DFT results

HSE06 run on Pd3Al [P4/mbm], Zn substituting for Pd (site 1 of 3), 1 in 24 (remark: doubtful: it includes the strain energy of another functional's geometry) finished: substitution energy = -0.62 eV
LDA run on As2GeTe4 [R-3m], point defect In_Ge, on 1 of 4 sublattice sites (remark: doubtful: it includes the strain energy of another functional's geometry) finished: substitution energy = -0.32 eV
r²SCAN run on Cl6Cs2NaTb [Fm-3m], point defect Br_Cl, on 1 of 18 sublattice sites (remark: doubtful: it includes the strain energy of another functional's geometry) finished: substitution energy = 0.44 eV
optPBE-vdW run on wurtzite-stannite Cu2CdGeS4 [Pmn21], Br substituting for S (site 2 of 3), 1 in 16 (remark: doubtful: it includes the strain energy of another functional's geometry) finished: substitution energy = 0.75 eV
LDA run on CaLa2SnN [P2/m], S substituting for N, 1 in 6 (remark: doubtful: it includes the strain energy of another functional's geometry) finished: substitution energy = 0.18 eV
rVV10 run on AlGa2InSe4 [P3m1], point defect Zn_Al (next to 1 In and 3 Se), on 1 of 6 sublattice sites finished: substitution energy = 0.59 eV
MACE-MPA-0 (machine-learned potential) run on Al5Pt11 [P2/m], point defect Ir_Pt (site 1 of 7), on 1 of 22 sublattice sites finished: substitution energy = 0.62 eV
MACE-MPA-0 (machine-learned potential) run on Ga6InP7 [P1], point defect Si_P (site 4 of 4), on 1 of 21 sublattice sites finished: substitution energy = 1.05 eV
r2SCAN+SOC run on O5Ti4 [I4/m], point defect Nb_Ti, on 1 of 16 sublattice sites (remark: doubtful: it includes the strain energy of another functional's geometry) finished: substitution energy = 1.80 eV
MACE-MPA-0 (machine-learned potential) run on PbRu2TiO6 [R3], Ga substituting for Pb, 1 in 4 finished: substitution energy = -1.24 eV
r2SCAN+SOC run on Ca3TlN [Pm-3m], Pb substituting for Ca, 1 in 24 (remark: doubtful: it includes the strain energy of another functional's geometry) finished: substitution energy = 1.46 eV
r²SCAN run on LiMoO4Rb [Cc], point defect Na_Li, on 1 of 4 sublattice sites finished: substitution energy = 0.78 eV
LDA run on kesterite Cu2ZnSnSe4 [I-4], S substituting for Se, 1 in 20 (remark: doubtful: it includes the strain energy of another functional's geometry) finished: substitution energy = -0.37 eV
PBEsol run on ClHMnO [Cmc2_1], point defect Fe_Mn, on 1 of 8 sublattice sites finished: substitution energy = 1.19 eV
HSE06 run on monoclinic O3W [P2_1/c], point defect Co_W (site 1 of 2), on 1 of 8 sublattice sites (remark: doubtful: it includes the strain energy of another functional's geometry) finished: substitution energy = 9.88 eV
TM run on Pt7Cu2 [P-31m], Ag substituting for Cu, 1 in 6 (remark: doubtful: it includes the strain energy of another functional's geometry) finished: substitution energy = 0.51 eV
PBEsol+D3(BJ) run on Ag4Rb2S3 [C2/m], point defect Se_S (site 2 of 3), on 1 of 12 sublattice sites (remark: doubtful: it includes the strain energy of another functional's geometry) finished: substitution energy = 0.27 eV
r2SCAN+rVV10 run on Mo3S5Se [P3m1], point defect Bi_Mo (site 2 of 3), on 1 of 12 sublattice sites finished: substitution energy = 6.46 eV
r²SCAN run on Ba3Sr [P-6m2], point defect La_Ba (next to 12 Ba), on 1 of 27 sublattice sites finished: substitution energy = 0.66 eV
HSE06 run on Ag4O4STe [P2_13], point defect As_O (site 2 of 2), on 1 of 16 sublattice sites (remark: doubtful: it includes the strain energy of another functional's geometry) finished: substitution energy = 3.84 eV
optPBE-vdW run on Ba3Pd4Zn4 [I-42m], In substituting for Zn, 1 in 12 (remark: doubtful: it includes the strain energy of another functional's geometry) finished: substitution energy = -0.08 eV
HSE06 run on Mg9Si5 [P6_3/m], point defect Pt_Si (site 3 of 3), on 1 of 10 sublattice sites finished: substitution energy = -1.30 eV
HSE06 run on AlNi4Si3Y2 [C222], point defect Bi_Si (4-fold site), on 1 of 9 sublattice sites finished: substitution energy = 1.55 eV
r2SCAN+SOC run on Ti3Ru [P4/mmm], Mg substituting for Ti (14-fold site), 1 in 24 finished: substitution energy = 0.65 eV
r2SCAN+SOC run on MgCu2-type Al2La, point defect Sn_Al, on 1 of 32 sublattice sites finished: substitution energy = -0.15 eV
r2SCAN+rVV10 run on PtSe4Sn [P-3m1], point defect W_Sn, on 1 of 4 sublattice sites finished: substitution energy = 0.75 eV
r2SCAN-L run on MgIn2O4 [Imma], Cu substituting for Mg, 1 in 4 (remark: doubtful: it includes the strain energy of another functional's geometry) finished: substitution energy = 5.07 eV
HSE06 run on Mo4Nb3W2 [P-3m1], point defect Ag_Mo (next to 4 Nb and 4 W), on 1 of 16 sublattice sites finished: substitution energy = 2.49 eV
r2SCAN+rVV10 run on AgAu2 [Fddd], point defect In_Ag, on 1 of 8 sublattice sites (remark: doubtful: it includes the strain energy of another functional's geometry) finished: substitution energy = -0.51 eV
PBEsol run on Cd2HgZnSe4 [Amm2], Sb substituting for Cd, 1 in 8 finished: substitution energy = 2.10 eV
r²SCAN run on monoclinic Cu2S3Si, point defect Fe_Si, on 1 of 6 sublattice sites finished: substitution energy = 0.45 eV
r2SCAN-L run on Al3Ir2La [P6/mmm], point defect Y_La, on 1 of 6 sublattice sites (remark: doubtful: it includes the strain energy of another functional's geometry) finished: substitution energy = -0.24 eV